amorphous Al₂O₃ film on amorphous SiO₂, Si atom (bonded to 3 O at 1.61 to 1.64 Å and 1 Si at 2.44 Å; 1.4 Å from the defect's centre; 4.3 Å into the amorphous SiO2 from the interface) at an O vacancy (charge 0; 4.8 Å into the amorphous SiO2 from the interface) in a stack by HSE (remark: one small model of the interface) -> ground-state intrinsic atomic orbital (IAO) charge on the silicon atom 1.38 e